DFT results

Sn$_2$S$_3$Se [C2/m], free-standing 2D crystal, 1 layer by PET-MAD-S 1.6+D3(BJ) (machine-learned potential) -> cleavage energy 0.30 J/m2